Computed values

With r2SCAN with HSE06 band edges, we obtain for Fe$_\text{Ti}$ in Pb$_2$ZrTiO$_6$ in No. 160 (remark: a further charge may be stable; this method missed its lab check) a most positive stable charge of 1 e and a lowest stable charge state of -2 e.
With r²SCAN, we obtain for O_i in a-In-Ga-Zn-O (In:Ga:Zn = 2:1:2) (at a site where it rests at charge 0 as a peroxide ion, with O bonded to Ga at 1.97 Å, In at 2.24 Å, and O bonded to Zn at 1.98 Å, Zn at 2.00 Å, Zn at 2.43 Å) (remark: a learned potential made the glass; not checked against measurements, and a related check on crystals missed; a single hole may be bound too weakly; one site in one model; includes a lasting rearrangement of the glass) a (0/−1) thermodynamic transition level below the conduction band edge of 0.39 eV and a (0/−1) thermodynamic transition level above the valence band edge of 0.72 eV.
Calculations on the etch step (*Si)2SiBr2 + HCl(g) → (*Si)SiBr2Cl + *SiH (HCl breaking the Si-Si back bond; once the site has reacted with 1 Br2) on Br-terminated Si(100)-(2×1) (one Br per dimer atom) (1.18 nm² slab model) with rev-vdW-DF2//r2SCAN+rVV10 (remark: not checked against measurements; includes the strain of a crowded layer; one ligand starts as a bridge to another atom) yield a binding energy of the reactant to the surface (negative if bound) of -0.22 eV, an energy of reaction (infinitely separated reactants to product) of 0.20 eV and a product energy relative to the separated reactants at the best site found of -0.55 eV.
Calculations on oxygen-vacancy–nitrogen complex near the amorphous HfO$_2$/amorphous SiO$_2$ interface (model no. 2) (within non-crystalline HfO$_2$, 0.3 Å from interface no. 1) with HSE06 (remark: one site in one model) yield a total spin magnetic moment (q = +2) of 1 Bohr magnetons, a N–O bond length, the shortest bond of the N atom, in charge state +2 of 1.322 Å, a net atomic charge on the N atom from IAO population analysis, charge state +2 of -0.34 e and a Hirshfeld spin population of the most spin-polarized atom, N, charge state +2 of 0.55 Bohr magnetons.
With r²SCAN, we obtain for an ordered alloy formed by replacing 1 out of every 16 Mo atoms with La in Mo in No. 229 (Mo$_{15}$La (Pm-3m), neutral cell, [100] uniaxial tension with lateral and shear stresses relaxed) a transverse strain ε$_⊥$ orthogonal to [010] and the load under an applied tensile strain of 10.5% of -2.5 %, a transverse strain ε$_⊥$ orthogonal to [010] and the load under an applied tensile strain of 11.2% of -2.7 %, a transverse strain ε$_⊥$ orthogonal to [010] and the load under an applied tensile strain of 11.9% of -2.9 % and a transverse strain ε$_⊥$ orthogonal to [010] and the load under an applied tensile strain of 12.5% of -3.1 %.
Calculations on the gas-phase reaction Ru(CO)4(PH3) → Ru(CO)4 + PH3 with a collision-limit estimate on PBE0-D3(BJ) (remark: not checked against measurements) yield a maximum possible log10 k∞ at 200 °C, k∞ in s⁻¹ of 3.9, a maximum possible log10 k∞ at 300 °C, k∞ in s⁻¹ of 6.3 and a maximum possible log10 k∞ at 400 °C, k∞ in s⁻¹ of 8.1.
With HSE06, we obtain for near-interfacial V_O defect with one F atom added, a-La$_2$O$_3$ on a-SiO$_2$ (within non-crystalline La$_2$O$_3$, 1.8 Å from interface no. 1) (remark: one site in one model) a total spin magnetic moment (q = 0) of 1 Bohr magnetons, a F–La bond length, the shortest bond of the F atom, in charge state 0 of 2.430 Å, a net atomic charge on the F atom from IAO population analysis, charge state 0 of -0.51 e and a Hirshfeld spin population of the most spin-polarized atom, La, charge state 0 of 0.17 Bohr magnetons.
Calculations on the etch step *IrF5 + *F → IrF6(g) (the Ir is an adatom, and takes F from the terrace) on Ir(111) with its terrace covered by 8.8 F per nm² (A = 1.02 nm² per surface cell) with transition-state theory on RPBE//r2SCAN+rVV10 (remark: not checked against measurements; a lower path may exist; a structure isn't fully relaxed; its electronic state is in doubt; the path was followed in a higher electronic state) yield a log10 of the rate coefficient for barrier crossing in s⁻¹ at 25 °C of -5.5, a log10 of the rate coefficient for barrier crossing in s⁻¹ at 250 °C of 2.5 and a log10 of the rate coefficient for barrier crossing in s⁻¹ at 600 °C of 6.8.
With r²SCAN, we obtain for a F$_\text{N}$-Fe$_\text{Ga}$ pair in wurtzite GaN (defect charge +1, Cs point symmetry) an average F–Ga bond length over 3 bonds to the defect F of 2.088 Å and a total magnetic moment (spin contribution) of 4 Bohr magnetons.
With binary-encounter-Bethe (BEB) theory on G0W0 levels//ωB97X-D3(BJ), we obtain for gaseous GaMe2(hmds) (name: (bis(trimethylsilyl)amido)dimethylgallium) (remark: not checked against measurements) a total electron-impact ionization cross section at 10 eV of 0.217 Å², a total electron-impact ionization cross section at 12 eV of 1.47 Å², a total electron-impact ionization cross section at 15 eV of 5.40 Å², a total electron-impact ionization cross section at 20 eV of 14.6 Å², a total electron-impact ionization cross section at 30 eV of 27.1 Å² and a total electron-impact ionization cross section at 50 eV of 36.6 Å².
Calculations on nitrogen-doped t-Hf$_{0.5}$Zr$_{0.5}$O$_2$ (P42/nmc), anion-site dopant fraction 3.12%, compensating oxygen-vacancy fraction 1.56% of O sites (on a (111) polar-phase template at +2% epitaxial strain, in its own energetically favored orientation, one Hf$_{16}$Zr$_{16}$O$_{61}$N$_2$ quasirandom configuration) with r2SCAN+rVV10 (remark: the tetragonal cell is distorted, and is tetragonal only on average) yield a cell volume divided by the number of cation sites of 33.88 Å3 and an average in-plane stress (positive = tensile, negative = compressive) of 3.2 GPa.
Calculations on Co$_\text{Si}$ in sinoite (Si$_2$N$_2$O) (spin-polarized, total moment 5 μB at charge state 0 and 4 μB at charge state -1) with DD-r2SCAN (remark: from an extrapolated curve; such barriers missed their lab check, and real ones can be far lower) yield a ΔE$_b$ for hole capture, q = -1 (classical, from potential energy curves along the configuration coordinate) of 0.41 eV.
With G0W0@ωB97X-D3(BJ)//ωB97X-D3(BJ), we obtain for gaseous Ir(Me-amd)2 (name: bis(N,N'-dimethylacetamidinato)iridium) (remark: not checked against measurements) an ionisation energy of occupied level 7, counted from the highest, degenerate levels grouped of 7.3 eV, an ionisation energy of occupied level 8, counted from the highest, degenerate levels grouped of 7.6 eV, an ionisation energy of occupied level 9, counted from the highest, degenerate levels grouped of 7.7 eV, an ionisation energy of occupied level 10, counted from the highest, degenerate levels grouped of 8.0 eV, an ionisation energy of occupied level 11, counted from the highest, degenerate levels grouped of 9.0 eV and an ionisation energy of occupied level 12, counted from the highest, degenerate levels grouped of 9.6 eV.
Calculations on Cd migration by the vacancy mechanism in TiTaN2 in I41/amd (an ordered alloy, on N's site, paired with a vacancy of N) with RPBE on r2SCAN geometries (remark: not checked against measurements) yield an impurity–vacancy binding energy (positive if attractive) of 0.61 eV.
Calculations on a single Ga atom adsorbed on Ag(111) with RPBE (remark: the same calculation in r2SCAN+rVV10 missed its lab check on barriers) yield a ΔE$_{hop}$, easy direction of 0.029 eV.
With rev-vdW-DF2, we obtain for the reaction Al(CH3)3Cl* → Al(CH3)2Cl* + CH3* on Al-terminated D023-ZrAl3(110) a d(Al–C) at the transition state for the bond being cleaved of 3.11 Å, an absolute value of the transition-state imaginary frequency, frozen slab of 63 cm-1, a net Bader charge on the adsorbate in the activated complex of -0.87 e and a ZPE correction to E$_a$,fwd of -0.01 eV.
With r2SCAN ΔSCF on r2SCAN+rVV10 geometries, we obtain for a C atom (bonded to H and C, and to 2 Ru of the surface) of intact adsorbed C2H2 on H_fcc/Ru(0001) at θ_H = 1 (surface coverage 0.99 nm⁻²) (remark: not checked against measurements; at best metastable, as a reacted form is lower; a bond of the surface opens) a C 1s core-level shift relative to C bonded to H and C in gas-phase C$_2$H$_2$ (adsorbate-free surface's work function added) of -2.76 eV, an initial-state part of the C 1s shift (relative to C bonded to H and C in gaseous C2H2, after adding the adsorbate-free surface's work function) of 1.56 eV and a final-state (screening) part of the C 1s shift (relative to C bonded to H and C in gaseous C2H2, after adding the adsorbate-free surface's work function) of -4.32 eV.
With HSE06, we obtain for interstitial-type O defect near the boundary of non-crystalline HfO$_2$ on non-crystalline InGaZnO$_4$ (within amorphous InGaZnO$_4$ at 5.9 Å from interface 2, bonding changes from 1 In + 1 O + 1 Zn at charge 0 to 1 Ga + 1 In + 1 Zn at charge -2) (remark: one site in one model; its depth differs with its charge; this method missed its lab check) an isotropic hyperfine coupling constant A$_{iso}$ of the 17O nucleus with the most spin density, charge state -1 of -103.6 MHz.
With rev-vdW-DF2, we obtain for atomic O adsorbed on Rh(111) precovered with 9.9 O per nm² (1.01 nm² cell) (remark: this method missed its lab check on clean surfaces; the layer rearranges into a higher form than its reference, and a lower one may exist; the search may have missed a lower arrangement of the layer) a formation energy with H$_2$O(g) and H$_2$(g) as reference states of 1.39 eV and a weakening of adsorption relative to the clean surface (positive if weaker) of 1.18 eV.
With detailed balance with unit sticking on r2SCAN+rVV10//rev-vdW-DF2, we obtain for CH$_3$C(CH$_2$)NH$_2$ adsorbed on the Pt(111) surface (remark: the same calculation in rev-vdW-DF2 missed its lab check on binding energies) a log10 of the desorption rate constant in s⁻¹ at 200 °C of -6.0, a log10 of the desorption rate constant in s⁻¹ at 300 °C of -1.6 and a log10 of the desorption rate constant in s⁻¹ at 400 °C of 1.5.
Calculations on a neutral O atom on As's site in clean (111)A surface of GaAs with 2×2 reconstruction (lateral cell area of 1.66 nm²) with rev-vdW-DF2//r2SCAN+rVV10 (remark: r2SCAN+rVV10 missed its lab check; includes a rearrangement of the surface) yield a segregation energy from layer 6 to a threefold site in layer 2, negative if favored of -0.91 eV and an E$_{seg}$, 6th → 4th layer (negative if favorable) of 0.01 eV.
Calculations on Ga diffusing by the vacancy mechanism in VN in No. 187 (substituting for N, as a complex with a vacant N site) with r²SCAN (remark: this method missed its lab check; a structure wasn't relaxed in its final electronic state; an upper bound) yield an activation energy for diffusion with a frozen-in vacancy concentration of 2.83 eV.
Calculations on an O atom (bonded to 2 In and 1 Ga; 3.17 Å from the defect) at interstitial H (charge -1; as H on metal; nearest metals In at 1.8 Å, In at 2.1 Å, In at 2.8 Å, In at 2.9 Å and In at 3.5 Å) in amorphous indium gallium oxide with an atomic In:Ga ratio of 3:1 with LAK on r2SCAN geometries (remark: such values missed their lab check; a learned potential made the glass; usually not the lowest form at this charge) yield a ¹⁷O NMR quadrupolar coupling parameter C_Q of 4.48 MHz.
With PBE0-D3(BJ)/SMD//B3LYP-D4 with 12 explicit outer waters, we obtain for aqueous dissociation ([Y(NO$_3$)(H$_2$O)$_7$]^2+ = [Y(NO$_3$)(OH)(H$_2$O)$_5$]^+ + H$_2$O + H^+) (ligand, in any protonation state: nitrate) (remark: the same calculation in ωB97M-V/SMD missed its lab check; the method's mean absolute error on like measurements is 2.2 log units) an acidity constant pK_a at 25 °C of 4.8.
Calculations on CH$_2$NCH(ads) → CH$_2$(ads) + HCN(ads) on Ni$_2$Al$_3$(10$\bar{1}$1) with Al termination with harmonic transition-state theory on r2SCAN+rVV10//rev-vdW-DF2 (remark: the same calculation in rev-vdW-DF2 missed its lab check on barriers) yield a log10 k$_{fwd}$ (s⁻¹) at 200 °C of 3.6, a log10 k$_{fwd}$ (s⁻¹) at 300 °C of 5.3, a log10 k$_{fwd}$ (s⁻¹) at 400 °C of 6.5 and a log₁₀(k_−1/s⁻¹), reverse step, per site with θ = 1 for each reacting adsorbate, T = 300 °C of -3.7.
Calculations on W$_\text{Ga}$ in zinc-blende GaAs in No. 216 (charge state q = 0, spin S = 1/2, defect density 1×10²⁰ cm⁻³) with r2SCAN + T-matrix and Boltzmann transport (remark: this method missed its lab check; leaves out scattering by the defect's spin or reorientation; rough, as the forces aren't linear in the displacement; the force constants are rough; sensitive to a small gap between the defect's levels) yield a κ$_L$ (300 K, boundary MFP 20 nm) of 5.64 W/(m·K), a κ$_L$ (300 K, boundary MFP 100 nm) of 10.9 W/(m·K) and a κ$_L$ (300 K, boundary MFP 1000 nm) of 18.1 W/(m·K).
With r2SCAN+rVV10//rev-vdW-DF2, we obtain for SiI$_2$OC(CH$_3$)(CHC(CH$_3$)(O))* → acac* + SiI$_2$* on Co/Si-terminated CoSi$_2$(110) (acac: acetylacetonate) (remark: the same calculation in rev-vdW-DF2 missed its lab check) an energy barrier for the surface reaction from the adsorbed initial state of 0.51 eV.
Calculations on a slab model of the tetragonal ZrO$_2$ (101) surface (P42/nmc, free-standing, 6 cation layers) (Miller indices w.r.t. a = 3.6, b = 3.6, c = 5.2 Å, 1 by 2 supercell, clean, 1 V_O and 2 La_Zr per 91 Å², subsurface dopants (cation layer 2)) with r2SCAN on r2SCAN+rVV10 geometries (remark: the same calculation in r2SCAN+rVV10 missed its lab check; the doped film is only metastable with the dopants in the middle) yield a dopant segregation energy (mid-film reference, negative when segregation is favored) of -0.728 eV per La.
With HSE06, we obtain for Si on Al's site next to a vacancy of Al in wurtzite AlN in P63mc (net spin 1 μB at charge -1 and 0 μB at charge -2, in a metastable form at charge -1) (remark: such values missed their lab check) a full width at half maximum of the emission band at 0 K for electron capture at charge -1 of 0.57 eV.
With PBEsol ΔSCF on r2SCAN+rVV10 geometries, we obtain for an O atom (bonded to H and O) of intact adsorbed H2O2 on fluorinated monoclinic HfO2(-111), with 18.3 F per nm² (coverage 0.76 per nm²) (remark: not checked against measurements; the surface is metastable, as it has a lower form; a bond of the surface opens; less sure, as electrons probably drifted into a level that the hole pulls down) an O 1s CLS vs. gaseous H$_2$O$_2$ (O site bonded to H and O) of 0.39 eV.
With r2SCAN+rVV10, we obtain for layered hexagonal (held flat) GaN with Mg on 37.5% of the cation sites and W on 12.5% of the cation sites (stress-free, one quasi-random Ga24Mg18W6N48 cell) (remark: not checked against measurements; an electronic state is unsure) an energy above the wurtzite phase of 117.4 meV per formula unit.
Calculations on the band of the Si-O stretch of OH bonded to Si (mixed with the motion of the slab's own bonds; one mode per cell) at the reacting site before the step La-O-H* + Hf(NMe2)4 → La-O-Hf(NMe2)3* + HNMe2 (earlier: LaCp3 binds at O-H and loses Cp as CpH, then H2O replaces the grafted group's Cp with OH, releasing CpH (twice)) on OH-terminated α-cristobalite SiO$_2$(101) with 4.9 single Si-OH groups per nm² (A$_{cell}$ = 1.6 nm²) with rev-vdW-DF2 (remark: other bonds also changed, which the equation doesn't show) yield a bond length averaged over the stretching bonds of 1.630 Å.